2H-aluminium nitride, tantalum replacing aluminum (Ta_Al), charge -1, spin 3/2, about Cs symmetry, nucleus: Ta with 5 N at 2.08 to 2.79 Å, part of the defect and with the most spin
functional: PBEsol on HSE06 geometries
remark: transition-metal guests' couplings missed their lab check; sensitive to the k-mesh; rough, as it's sensitive to the k-mesh; the orbital term is left out, and may be large; the isotropic part lacks core polarization
anisotropic hf constant b(¹⁸¹Ta) (defined by A∥ = a + 2b): 24.9 MHz

ordered Hf0.5Zr0.5O2 in No. 7, magnesium replacing hafnium adjacent to tantalum replacing hafnium (Mg_Hf–Ta_Hf), polar orthorhombic phase, Hf and Zr in alternate (001) planes, charge 0, spin 1/2, about C1 symmetry, nucleus: Ta with 7 O at 1.87 to 2.26 Å, part of the defect, 3.76 Å from the atom with the most spin
functional: PBEsol on HSE06 geometries
remark: transition-metal guests' couplings missed their lab check; the isotropic part lacks core polarization
anisotropic hf constant b(¹⁸¹Ta) (defined by A∥ = a + 2b): -0.30 MHz